Compound & Space group & System & Method & Mean density of states in a window of roughly ±0.2 eV centred on E$_{F}$ [states/eV per atom] \\
\hline
ZrNbNiP & P21/m & (010) surface, 5.3 Å film & TM & 0.989 \\